First-principles data

According to r2SCAN+rVV10 with HSE06 band edges, Li on Cd's site in zinc-blende CdSe (F-43m) (in the growth that favours it most) has a formation energy with the Fermi level at midgap of 0.40 eV.